DFT results

## Si:Al (Fd-3m, [Al] = 7.7×10²⁰ cm⁻³, 1.56% of Si sites), periodic array of neutral dopants, at the undoped r2SCAN lattice, no spin-orbit coupling
LAK on r2SCAN geometries results
remark: not checked against measurements
doped-to-undoped band velocity ratio at the Fermi surface, corrected for supercell band folding: 0.97
Fermi-surface spectral weight of the unfolded band: 85 %
Al contribution to the band at the Fermi level: 4.7 %
pre-doping band weight on the replaced atom at EF: 1.6 %

## heavily doped InGaZnO4 (R3m) in which 3.1×10²¹ strontium atoms per cm³ replace 25% of the zinc atoms, crystal with Ga and Zn in separate layers, periodic array of neutral dopants, at the undoped r2SCAN lattice, no spin-orbit coupling
TASK on r2SCAN geometries results
remark: not checked against measurements
doped-to-undoped conduction band velocity ratio at the filling level for one electron per dopant, corrected for supercell band folding: 1.01
spectral weight retained by the unfolded CB at the energy that one electron per dopant would fill it to: 90 %
fraction of conduction-band weight on strontium at the level one electron per dopant would fill to: 0.8 %
fraction of the conduction band on the replaced host atom prior to doping, at the filling level for one electron per dopant: 1.9 %

## 3C polytype of SiC (F-43m) with phosphorus substituting for 3.7% of the silicon at a dopant density of 1.8×10²¹ cm⁻³, periodic array of neutral dopants, at the undoped r2SCAN lattice, no spin-orbit coupling
HSE06 on r2SCAN geometries results
remark: not checked against measurements
doped-to-undoped band velocity ratio at the Fermi surface, corrected for supercell band folding: 1.01
Fermi-surface spectral weight of the unfolded band: 99 %
P contribution to the band at the Fermi level: 5.6 %
pre-doping band weight on the replaced atom at EF: 2.5 %

## In2O3:W (Ia-3, 6.25% of In sites, [W] = 1.9×10²¹ cm⁻³), periodic array of neutral dopants, site beside 6 O, at the undoped r2SCAN lattice, site symmetry 2, no spin-orbit coupling
HSE06 on r2SCAN geometries results
remark: not checked against measurements; another form is close in energy, and other methods may prefer it
doped-to-undoped band velocity ratio at the Fermi surface, corrected for supercell band folding: 0.98
Fermi-surface spectral weight of the unfolded band: 90 %
W contribution to the band at the Fermi level: 5.2 %
pre-doping band weight on the replaced atom at EF: 3.2 %